compound & space group & method & result \\
\hline
NaBiMgCl$_6$ & P$\bar{3}$1c & r²SCAN+rVV10 & average Bader volume per Na atom 9.5 Å3; average Bader volume per Bi atom 20.3 Å3; average Bader volume per Mg atom 5.5 Å3; average Bader volume per Cl atom 32.4 Å3 \\
Bi6GaNb3O18 & P1 & DFT (r2SCAN) & average Bader volume per Bi atom 18.2 Å3; average Bader volume per Ga atom 7.4 Å3; average Bader volume per Nb atom 9.3 Å3; average Bader volume per O atom 13.1 Å3 \\
LiSr3BiO6 & C2/c & DFT (r2SCAN) & average Bader volume per Li atom 3.7 Å3; average Bader volume per Sr atom 16.9 Å3; average Bader volume per Bi atom 11.9 Å3; average Bader volume per O atom 16.2 Å3 \\
Mg$_8$Cu$_2$Au & C2/m & DFT (r2SCAN) & average Bader volume per Mg atom 8.0 Å3; average Bader volume per Cu atom 46.4 Å3; average Bader volume per Au atom 50.9 Å3 \\
AcCuCl$_4$ & I4$_1$/a & r²SCAN+rVV10 & average Bader volume per Cu atom 13.8 Å3; average Bader volume per Ac atom 23.3 Å3; average Bader volume per Cl atom 28.5 Å3 \\
Fr2AgBi & Cmcm & r²SCAN+rVV10 & average Bader volume per Fr atom 46.1 Å3; average Bader volume per Ag atom 34.3 Å3; average Bader volume per Bi atom 50.9 Å3 \\
Tl$_2$MnPuCl$_8$ & P$\bar{1}$ & r²SCAN+U & average Bader volume per Tl atom 32.3 Å3; average Bader volume per Mn atom 11.7 Å3; average Bader volume per Pu atom 18.2 Å3; average Bader volume per Cl atom 31.9 Å3 \\
VTe$_2$ & R3m & r²SCAN+rVV10 & average Bader volume per V atom 11.6 Å3; average Bader volume per Te atom 33.3 Å3 \\
La(OH)$_2$I & P2$_1$/m & DFT (r2SCAN) & average Bader volume per La atom 19.3 Å3; average Bader volume per O atom 14.6 Å3; average Bader volume per H atom 2.6 Å3; average Bader volume per I atom 41.1 Å3 \\
NaLaRhH$_5$ & P4/nmm & DFT (r2SCAN) & average Bader volume per Na atom 9.9 Å3; average Bader volume per La atom 22.5 Å3; average Bader volume per Rh atom 21.8 Å3; average Bader volume per H atom 9.6 Å3 \\
Bi$_4$As$_3$ & R$\bar{3}$m & r²SCAN+rVV10 & average Bader volume per Bi atom 29.2 Å3; average Bader volume per As atom 25.6 Å3 \\
BaTa$_2$F$_{11}$ & Ibam & DFT (r2SCAN) & average Bader volume per Ba atom 24.5 Å3; average Bader volume per Ta atom 9.7 Å3; average Bader volume per F atom 14.9 Å3 \\
Y$_5$Si$_4$ & P2$_1$/c & DFT (r2SCAN) & average Bader volume per Y atom 17.2 Å3; average Bader volume per Si atom 31.2 Å3 \\
La$_2$MgNi$_4$Sn$_3$ & P$\bar{4}$m2 & DFT (r2SCAN) & average Bader volume per La atom 22.8 Å3; average Bader volume per Mg atom 7.1 Å3; average Bader volume per Ni atom 19.0 Å3; average Bader volume per Sn atom 24.2 Å3 \\
MnPt9Sn2 & P4/mmm & DFT (r2SCAN) & average Bader volume per Mn atom 9.7 Å3; average Bader volume per Pt atom 17.1 Å3; average Bader volume per Sn atom 13.4 Å3 \\
PdInTaO$_6$ & P4$_2$nm & DFT (r2SCAN) & average Bader volume per Pd atom 11.0 Å3; average Bader volume per In atom 11.3 Å3; average Bader volume per Ta atom 9.1 Å3; average Bader volume per O atom 12.4 Å3 \\
ScPd$_4$Au$_5$ & P$\bar{1}$ & DFT (r2SCAN) & average Bader volume per Sc atom 9.9 Å3; average Bader volume per Pd atom 16.2 Å3; average Bader volume per Au atom 18.1 Å3 \\
N-melilite (Y$_2$Si$_3$O$_3$N$_4$) & - & DFT (r2SCAN) & average Bader volume per Y atom 12.9 Å3; average Bader volume per Si atom 3.0 Å3; average Bader volume per O atom 13.6 Å3; average Bader volume per N atom 16.4 Å3 \\
La5Cu2Zn5 & C2/m & DFT (r2SCAN) & average Bader volume per La atom 25.5 Å3; average Bader volume per Cu atom 20.5 Å3; average Bader volume per Zn atom 25.4 Å3 \\
AgIn5Te8 & F-43m & r²SCAN+rVV10 & average Bader volume per Ag atom 25.8 Å3; average Bader volume per In atom 20.9 Å3; average Bader volume per Te atom 40.8 Å3 \\
Y$_3$AlSi$_2$ & Pnma & DFT (r2SCAN) & average Bader volume per Y atom 17.9 Å3; average Bader volume per Al atom 16.1 Å3; average Bader volume per Si atom 34.3 Å3 \\
B2 HoZn & - & DFT (r2SCAN) & average Bader volume per Ho atom 18.4 Å3; average Bader volume per Zn atom 25.5 Å3 \\
Zr$_2$NiSiP & P6$_3$/mmc & DFT (r2SCAN) & average Bader volume per Zr atom 13.7 Å3; average Bader volume per Ni atom 14.9 Å3; average Bader volume per Si atom 17.3 Å3; average Bader volume per P atom 23.5 Å3 \\
BaRu$_2$O$_6$ & Pbam & DFT (r2SCAN) & average Bader volume per Ba atom 22.4 Å3; average Bader volume per Ru atom 10.0 Å3; average Bader volume per O atom 12.3 Å3 \\